Computed values

At the r2SCAN+U level, CoO8P2V (P21/m, No. 11) shows an electron mass parallel to the a-axis of 3.4 m_0.
According to r2SCAN+rVV10, BiGaTe2 (R-3m, No. 166) has an effective mass of conduction electrons within the a–b plane of 0.14 m_0 and an electron effective mass along c of 0.45 m_0.
At the r2SCAN level, HfO8S2 (Pnma, No. 62) shows an electron m* (∥ b) of 0.62 m_0, an electron effective mass along c of 4.0 m_0 and an electron mass parallel to the a-axis of 31 m_0.
At the r2SCAN level, PrLuO3 (Pnma) shows an electron effective mass along c of 1.2 m_0, an electron mass parallel to the a-axis of 1.9 m_0 and an electron m* (∥ b) of 3.1 m_0.
According to r2SCAN+U, FeIn2O6Sc (R3, No. 146) has an effective mass of conduction electrons within the a–b plane of 11 m_0 and an electron effective mass along c of 13 m_0.
According to r2SCAN, BiLi2O6Pu (R-3, No. 148) has an effective mass of conduction electrons within the a–b plane of 3.5 m_0 and an electron effective mass along c of 1.4 m_0.
According to r2SCAN, As4Ca2CeZr (P2/m, No. 10) has an electron m* (∥ b) of 0.21 m_0, an electron effective mass along an axis tilted 3 degrees from [101] of 0.31 m_0 and an electron effective mass along an axis tilted 4 degrees from [10−1] of 2.1 m_0.
According to r2SCAN+rVV10, C6H8N10O10 (P-1, No. 2) has an effective electron mass at 6° to the ab-plane normal of 4.5 m_0, an effective electron mass at 17° to the a* axis of 8.9 m_0 and an electron effective mass at 5° from the b axis of 17 m_0.
According to r2SCAN+rVV10, Cs3I5Rb2 (C2/m, No. 12) has a conduction-band effective mass at 8° from the a axis of 0.36 m_0 and a conduction-band effective mass normal to that direction of 0.35 m_0.
At the r2SCAN+rVV10 level, C14H10O8 (C2/c, No. 15) shows a conduction-band effective mass at 3° from the a axis of 2.8 m_0, an electron m* (∥ b) of 9.8 m_0 and an effective electron mass at 3° to the ab-plane normal of 18 m_0.
According to r2SCAN, AgCuF8Sr2 (P-1, No. 2) has an electron effective mass along [1−10] of 8.3 m_0.
According to r2SCAN+rVV10, CH6N5NaO3 (C2/c) has an electron effective mass me* at 2° from c of 3.1 m_0 and an effective electron mass at 2° to the a* axis of 6.4 m_0.
According to r2SCAN+U+rVV10, Cl6InNiTl (P312, No. 149) has an effective mass of conduction electrons within the a–b plane of 13 m_0 and an electron effective mass along c of 9.5 m_0.
According to r2SCAN+rVV10, C16H16N2O2Pd (P21/c, No. 14) has an electron m* (∥ b) of 3.5 m_0, an electron effective mass along an axis tilted 8 degrees from [10−1] of 4.9 m_0 and an electron effective mass along an axis tilted 10 degrees from [101] of 11 m_0.
At the r2SCAN+rVV10 level, C22H26Cd2N8O18 (P-1, No. 2) shows an electron mass parallel to the a-axis of 3.0 m_0.
According to r2SCAN+rVV10, Rb4SnGeSe6 (P1) has an electron effective mass me* at 10° from c of 0.81 m_0, an electron effective mass along an axis tilted 12 degrees from [11−1] of 2.0 m_0 and an electron effective mass along an axis tilted 12 degrees from [1−10] of 3.2 m_0.
At the r2SCAN+rVV10 level, Al2BiTe4 (P4/nnc, No. 126) shows an effective mass of conduction electrons within the a–b plane of 1.1 m_0 and an electron effective mass along c of 0.99 m_0.
At the r2SCAN+rVV10 level, Ag3ScTe6Y2 (C2/m, No. 12) shows an electron effective mass along an axis tilted 30 degrees from [101] of 0.66 m_0, an electron m* (∥ b) of 0.80 m_0 and an electron effective mass along an axis tilted 13 degrees from [10−1] of 0.81 m_0.
At the r2SCAN+rVV10 level, Cs2MgSe4Zn2 (C2/m, No. 12) shows an electron m* (∥ b) of 0.22 m_0, a conduction-band effective mass along the bc-plane normal of 0.24 m_0 and an electron effective mass along c of 0.27 m_0.
According to r2SCAN+rVV10, RaSn3Br8 (R-3m) has an effective mass of conduction electrons within the a–b plane of 0.62 m_0 and an electron effective mass along c of 2.7 m_0.
According to r2SCAN+U+rVV10, Cl6K2V (Immm, No. 71) has an electron mass parallel to the a-axis of 1.1 m_0, an electron m* (∥ b) of 2.3 m_0 and an electron effective mass along c of 14 m_0.
According to r2SCAN, F3Na2O4SSb (Cmce, No. 64) has an electron effective mass along c of 1.4 m_0, an electron m* (∥ b) of 2.8 m_0 and an electron mass parallel to the a-axis of 10 m_0.
According to r2SCAN+rVV10, Cs2La10Co2I17 (C2/m) has an electron effective mass along [10−1] of 2.0 m_0, an electron effective mass along an axis tilted 19 degrees from [101] of 2.7 m_0 and an electron m* (∥ b) of 2.9 m_0.
At the r2SCAN+rVV10 level, YAsO3 (R-3) shows an effective mass of conduction electrons within the a–b plane of 1.1 m_0 and an electron effective mass along c of 1.2 m_0.